According to r²SCAN ΔSCF on r²SCAN+rVV10 geometries, a surface O atom (bonded to H and Ga, and to Zr of the adsorbate; 0.7 Å below the adsorbate-free surface's top heavy atom) beside intact adsorbed ZrCl4 on amorphous InGaZnO4 with 6.9 OH groups/nm² (at a coverage of 0.86/nm²) (remark: its lab check passed, but had no case like this; one small patch, and a learned potential made the glass; the surface is metastable, as it has a lower form; a bond of the surface opens) has a core-level O 1s binding energy (from the vacuum level of the adsorbate-free surface, calibrated to one measured line) of 536.76 eV, a core-level O 1s binding-energy shift (relative to the substrate's own line) of 2.22 eV, an initial-state part of the O 1s shift (relative to the substrate's own line) of 0.93 eV and a final-state (screening) part of the O 1s shift (relative to the substrate's own line) of 1.29 eV.
According to transition-state theory on r²SCAN+rVV10, the reaction [C5H9O2]* + HfCp(NMe2)3 → NMe2* + [C5H9O2]Hf(C5H5)(NMe2)2 (HfCp(NMe2)3 = (cyclopentadienyl)tris(dimethylamido)hafnium) at a full inhibitor layer of pivalic acid (bound by tBuCOOH + OH* → C5H9O2* + H2O; 2.8 per nm²), less one molecule per cell, on amorphous SiO2 with 4.1 OH per nm² (1.45 nm² cell, gas at 10 Pa) (remark: not checked against measurements; from a constrained structure, not a true saddle; one patch of a glass that a learned potential made; the slab has a lower form; with estimated vibrations) has a log10 of the prefactor of the reaction from the adsorbed state in s⁻¹ (250 °C) of 10.5 and a log10 of the rate constant of the reaction from the adsorbed state in s⁻¹ (250 °C) of -6.9.
At the HSE06-D3(BJ)//r²SCAN+rVV10 level, HfI4 adsorbed on a full inhibitor layer of butanethiol (bound by BuSH + OH* → C4H9S* + H2O; 3.3 per nm²), less one molecule per cell, on amorphous HfO2 with 6.7 OH/nm² (supercell area of 1.19 nm²) (remark: not checked against measurements; one patch of a glass that a learned potential made) shows a molecular adsorption energy (negative if bound) of -2.02 eV.
At the r²SCAN+rVV10 level, the reaction Ru(chd)(CO)3 → Ru(chd)(CO)2* + CO* (Ru(chd)(CO)3 = tricarbonyl(1,3-cyclohexadiene)ruthenium) at a full inhibitor layer of bis(dimethylamino)dimethylsilane (bound by SiMe2(NMe2)2 → SiC6H17N2* + ½ H2; 1.9 per nm²), less one molecule per cell, on bare Ru(0001) (1.57 nm² cell) (remark: an unconfirmed saddle) shows a reacting Ru-C distance at the transition state (shorter of two) of 2.08 Å and a reacting Ru-C distance at the transition state (longer of two) of 2.45 Å.